Simulation summary

rubidium potassium cadmium telluride RbKCdTe2 (No. 119) / PET-MAD-S 1.6+D3(BJ) (machine-learned potential) / c44: 0.87 GPa / Poisson's ratio (Hill): 0.388 / polycrystalline longitudinal sound velocity: 2.314 km/s / shear sound speed (polycrystalline): 0.991 km/s / Θ_D (elastic): 99.26 K
intermetallic ScAgCuIn (No. 216) / DFT (PBEsol) / c44: 66.52 GPa / Poisson's ratio (Hill): 0.345
zirconium tantalum phosphide ZrTaP (No. 189) / MACE-MPA-0 (machine-learned potential) / c44: 120.2 GPa / Poisson's ratio (Hill): 0.289 / polycrystalline longitudinal sound velocity: 5.770 km/s / shear sound speed (polycrystalline): 3.141 km/s / Θ_D (elastic): 406.9 K
intermetallic NbTa2W3 (No. 123) / PET-MAD-S 1.6 (machine-learned potential) / c44: 63.86 GPa / Poisson's ratio (Hill): 0.351 / polycrystalline longitudinal sound velocity: 3.933 km/s / shear sound speed (polycrystalline): 1.883 km/s / Θ_D (elastic): 245.6 K
ordered Cd0.5Zn0.5S0.75Te0.25 (No. 156) / DFT (PBEsol) / c44: 16.56 GPa / Poisson's ratio (Hill): 0.348 / polycrystalline longitudinal sound velocity: 4.098 km/s / shear sound speed (polycrystalline): 1.979 km/s / Θ_D (elastic): 229.9 K
NaAgS (F-43m) / PBEsol+D3(BJ) / c44: 27.55 GPa / Poisson's ratio (Hill): 0.310 / polycrystalline longitudinal sound velocity: 4.533 km/s / shear sound speed (polycrystalline): 2.377 km/s / Θ_D (elastic): 296.0 K
chromium cadmium indium fluoride CrCdInF6 (No. 149) / DFT (PBEsol) / c44: 10.18 GPa / Poisson's ratio (Hill): 0.363 / polycrystalline longitudinal sound velocity: 3.311 km/s / shear sound speed (polycrystalline): 1.535 km/s / Θ_D (elastic): 200.4 K
manganese gallium germanide Mn2GaGe (No. 107) / PET-OMat-S (machine-learned potential) / c44: 79.50 GPa / Poisson's ratio (Hill): 0.231 / polycrystalline longitudinal sound velocity: 5.527 km/s / shear sound speed (polycrystalline): 3.268 km/s / Θ_D (elastic): 450.8 K
W2TaMo3 (P4mm) / EAM (force field) / c44: 121.6 GPa / Poisson's ratio (Hill): 0.307 / polycrystalline longitudinal sound velocity: 5.490 km/s / shear sound speed (polycrystalline): 2.899 km/s / Θ_D (elastic): 382.1 K
zinc hafnium oxide ZnHfO3 (No. 161) / MACE-MPA-0+D3(BJ) (machine-learned potential) / c44: 78.11 GPa / Poisson's ratio (Hill): 0.243 / polycrystalline longitudinal sound velocity: 5.288 km/s / shear sound speed (polycrystalline): 3.083 km/s / Θ_D (elastic): 448.3 K
Y4RuCo (I422) / PET-OMat-S (machine-learned potential) / c44: 4.52 GPa / Poisson's ratio (Hill): 0.403
Ga2AsBi (No. 122) / DFT (PBEsol) / c44: 38.38 GPa / Poisson's ratio (Hill): 0.264 / polycrystalline longitudinal sound velocity: 3.763 km/s / shear sound speed (polycrystalline): 2.132 km/s / Θ_D (elastic): 235.9 K
intermetallic TaVNi2Al2 (No. 115) / MACE-MPA-0 (machine-learned potential) / c44: 43.26 GPa / Poisson's ratio (Hill): 0.337 / polycrystalline longitudinal sound velocity: 5.374 km/s / shear sound speed (polycrystalline): 2.664 km/s / Θ_D (elastic): 357.9 K
intermetallic Ti3WAl2 (No. 123) / PET-MAD-S 1.6 (machine-learned potential) / c44: 84.09 GPa / Poisson's ratio (Hill): 0.299 / polycrystalline longitudinal sound velocity: 5.526 km/s / shear sound speed (polycrystalline): 2.961 km/s / Θ_D (elastic): 390.0 K
TiSiS4 (No. 141) / PET-OMat-S (machine-learned potential) / c44: 47.80 GPa / highest zone-center phonon frequency of the computed cell: 570.7 1/cm / Poisson's ratio (Hill): 0.283 / polycrystalline longitudinal sound velocity: 6.814 km/s / shear sound speed (polycrystalline): 3.751 km/s / Θ_D (elastic): 460.9 K
Hg7S5Se2 (No. 160) / Stillinger-Weber (force field) / c44: 20.22 GPa / Poisson's ratio (Hill): 0.341 / polycrystalline longitudinal sound velocity: 3.438 km/s / shear sound speed (polycrystalline): 1.688 km/s / Θ_D (elastic): 190.7 K
ZrZnAg2 (I-4m2) / PET-OMAD-S (machine-learned potential) / c44: 56.25 GPa / Poisson's ratio (Hill): 0.380 / polycrystalline longitudinal sound velocity: 4.135 km/s / shear sound speed (polycrystalline): 1.818 km/s / Θ_D (elastic): 237.5 K
barium lead fluoride BaPbF4 (No. 123) / SevenNet-l3i5 (machine-learned potential) / c44: 20.74 GPa / Poisson's ratio (Hill): 0.329 / polycrystalline longitudinal sound velocity: 3.933 km/s / shear sound speed (polycrystalline): 1.985 km/s / Θ_D (elastic): 247.2 K
magnesium beryllium zinc sulfide Mg2BeZnS4 (No. 160) / PET-OMat-S (machine-learned potential) / c44: 19.01 GPa / Poisson's ratio (Hill): 0.327 / polycrystalline longitudinal sound velocity: 6.116 km/s / shear sound speed (polycrystalline): 3.099 km/s / Θ_D (elastic): 380.1 K
chalcopyrite MgSnAs2 / DFT (r2SCAN) / c44: 35.37 GPa / highest zone-center phonon frequency of the computed cell: 290.6 1/cm / Poisson's ratio (Hill): 0.297 / polycrystalline longitudinal sound velocity: 4.458 km/s / shear sound speed (polycrystalline): 2.394 km/s / Θ_D (elastic): 263.3 K
Ti2VCN2 (I4/mmm) / PET-OMAD-S (machine-learned potential) / c44: 143.3 GPa / Poisson's ratio (Hill): 0.235 / polycrystalline longitudinal sound velocity: 9.517 km/s / shear sound speed (polycrystalline): 5.601 km/s / Θ_D (elastic): 883.3 K
intermetallic MgSc2Zr (No. 123) / MACE-MPA-0 (machine-learned potential) / c44: 53.50 GPa / Poisson's ratio (Hill): 0.244 / polycrystalline longitudinal sound velocity: 5.055 km/s / shear sound speed (polycrystalline): 2.942 km/s / Θ_D (elastic): 339.9 K
ZrPd8 (I4/mmm) / EAM (force field) / c44: 53.50 GPa / highest zone-center phonon frequency of the computed cell: 210.6 1/cm / Poisson's ratio (Hill): 0.395 / polycrystalline longitudinal sound velocity: 4.236 km/s / shear sound speed (polycrystalline): 1.767 km/s / Θ_D (elastic): 237.5 K
ordered HgS0.8Te0.2 (No. 82) / PET-OMat-S+D3(BJ) (machine-learned potential) / c44: 20.20 GPa / Poisson's ratio (Hill): 0.378 / polycrystalline longitudinal sound velocity: 3.006 km/s / shear sound speed (polycrystalline): 1.333 km/s / Θ_D (elastic): 148.2 K
calcium silver germanide CaAgGe (No. 194) / DFT (PBEsol) / c44: 35.92 GPa / direction-averaged Drude plasma frequency: 5.068 eV / ω_p (basal plane): 3.952 eV / ω_p ∥ c: 6.769 eV / ⟨ρλ⟩ (orientational average): 13.46 10⁻¹⁶ Ω m² / product of resistivity and electron mean free path in the ab plane: 21.46 10⁻¹⁶ Ω m²
intermetallic PdAu2Zn (No. 99) / PET-OMat-S (machine-learned potential) / c44: 45.21 GPa / Poisson's ratio (Hill): 0.404 / polycrystalline longitudinal sound velocity: 3.406 km/s / shear sound speed (polycrystalline): 1.365 km/s / Θ_D (elastic): 181.6 K
LiCu2SbS4 (No. 121) / SevenNet-0 (machine-learned potential) / c44: 17.86 GPa / Poisson's ratio (Hill): 0.363 / polycrystalline longitudinal sound velocity: 4.177 km/s / shear sound speed (polycrystalline): 1.939 km/s / Θ_D (elastic): 237.8 K
Ce2N2S (No. 164) / PET-OMat-S (machine-learned potential) / c44: 65.83 GPa / Poisson's ratio (Hill): 0.278 / polycrystalline longitudinal sound velocity: 5.423 km/s / shear sound speed (polycrystalline): 3.006 km/s / Θ_D (elastic): 381.2 K
rhodium germanide RhGe2 (No. 225) / DFT (PBEsol) / c44: 19.93 GPa / Poisson's ratio (Hill): 0.438 / polycrystalline longitudinal sound velocity: 4.492 km/s / shear sound speed (polycrystalline): 1.496 km/s / Θ_D (elastic): 197.7 K
Hg6S5Se (No. 157) / Stillinger-Weber (force field) / c44: 20.98 GPa / Poisson's ratio (Hill): 0.341 / polycrystalline longitudinal sound velocity: 3.515 km/s / shear sound speed (polycrystalline): 1.726 km/s / Θ_D (elastic): 195.8 K
intermetallic NbAl3 (No. 221) / DFT (r2SCAN) / c44: 106.5 GPa / Poisson's ratio (Hill): 0.256 / polycrystalline longitudinal sound velocity: 7.184 km/s / shear sound speed (polycrystalline): 4.113 km/s / Θ_D (elastic): 544.1 K
PoAlGaSe4 (No. 82) / PET-MAD-S 1.6 (machine-learned potential) / c44: 18.78 GPa / Poisson's ratio (Hill): 0.160 / polycrystalline longitudinal sound velocity: 3.003 km/s / shear sound speed (polycrystalline): 1.911 km/s / Θ_D (elastic): 207.2 K